Simulation summary

Within DFT (r2SCAN), Ti5GeSb2 (I4/mcm) is found to have a magnitude of the Sb quadrupole coupling constant of 174 MHz and a Sb NQR frequency ν_NQR (highest line) of 48.2 MHz.

Within r2SCAN+rVV10 shifted to the HSE06 gap, ordered Hg0.5Cd0.5S (R-3m) is found to have a long-wavelength limit of the optical refractive index n∞ of 2.45, an electronic part of the relative permittivity (εel) of 6.03, a refractive index at 589 nm of 2.66, a double refraction at long wavelengths of 0.676, a birefringence at 589 nm of 0.798 and a direct absorption onset at α = 1 μm⁻¹ of 2.47 eV.

Zr3SbN (Cmcm) was studied in DFT (r2SCAN), where its Zr 4d PDOS per atom integrated over occupied states equals 3.0, its DOS-weighted average of E − EF over occupied Zr 4d states equals -2.53 eV, its Sb 5s PDOS per atom integrated over occupied states equals 1.4, its DOS-weighted average of E − EF over occupied Sb 5s states equals -10.64 eV, its Sb 5p PDOS per atom integrated over occupied states equals 3.6 and its DOS-weighted average of E − EF over occupied Sb 5p states equals -3.96 eV.

Within DFT (r2SCAN), Sc3Ni3Si (C2/m) is found to have an average QTAIM charge of Sc of 1.52 e, an average QTAIM charge of Ni of -1.32 e and an average QTAIM charge of Si of -0.60 e.

Within r2SCAN+rVV10, AgTe (C2/m) (remark: metallic, and in good metals electrons carry most of the heat) is found to have a Pugh's ratio B/G of 2.68, a speed of longitudinal sound waves of 2.78 km/s, a transverse sound velocity of 1.39 km/s, an average speed of sound of 1.55 km/s, a Debye characteristic temperature of 157 K and a lower limit of lattice thermal conductivity of 0.36 W/m·K.

Within r2SCAN with spin–orbit coupling, Rb2VO2F3 (Pnma) is found to have a valence-band spin-splitting energy of 0.00 meV, an α (VB spin splitting) of 0.00 eV Å, a magnitude of the conduction-band spin splitting of 0.00 meV and a spin-splitting coefficient αCB of 0.00 eV Å.

Within r2SCAN+U, MoFeBa2O6 (Immm) (remark: elastically unstable) is found to have a density ρ of 6.44 g/cm³.

Within DFT (r2SCAN), ordered Ba0.5Sr0.5Ir (Amm2) is found to have an atomic volume of 29.5 Å³ per atom.

Within DFT (r2SCAN), Fe2LaSiN (Cmcm) is found to have an average Bader volume of La of 18.8 Å3, an average Bader volume of Fe of 12.6 Å3, an average Bader volume of Si of 18.0 Å3 and an average Bader volume of N of 12.8 Å3.

Al2Ce3I2 (C2/m) was studied in r2SCAN+rVV10, where its average Bader volume of Ce equals 26.2 Å3, its average Bader volume of Al equals 27.2 Å3 and its average Bader volume of I equals 43.6 Å3.

ReNClF5 (P2_1/m) was studied in r2SCAN+rVV10, where its Pugh's ratio B/G equals 2.04, its speed of longitudinal sound waves equals 2.44 km/s, its transverse sound velocity equals 1.33 km/s, its average speed of sound equals 1.48 km/s, its Debye characteristic temperature equals 177 K and its lower limit of lattice thermal conductivity equals 0.46 W/m·K.

SmCrGe3 (P63/mmc) was studied in DFT (r2SCAN), where its elastic shear modulus equals 51.2 GPa, its E-modulus equals 128 GPa, its negative ratio of transverse to axial strain equals 0.25, its density ρ equals 7.39 g/cm³, its bulk modulus under hydrostatic loading equals 82.5 GPa and its universal elastic anisotropy index equals 0.16.

Within DFT (r2SCAN), SrTi2F11 (P-1) is found to have a magnetic moment of 0.00 μ_B/atom.

Within DFT (r2SCAN), PtFe4 (I4/m) is found to have a small-sphere absorption in water over the 400–700 nm range of 16 μm²/μm³ and a small-sphere absorption in water over the 700–1350 nm range of 4.6 μm²/μm³.

Within DFT (r2SCAN), Al8Mg3Sr (P3m1) is found to have an elastic tensor component C11 of 103 GPa, an elastic tensor component C12 of 51.0 GPa, an elastic tensor component C13 of 36.9 GPa, an elastic tensor component C33 of 96.3 GPa, an elastic tensor component C44 of 30.6 GPa and an elastic tensor component C14 of 2.5 GPa.

Cu8Sc3 (C2/m) was studied in DFT (r2SCAN), where its resistivity–mean free path product along the worst axis equals 27.7 ×10⁻¹⁶ Ω m².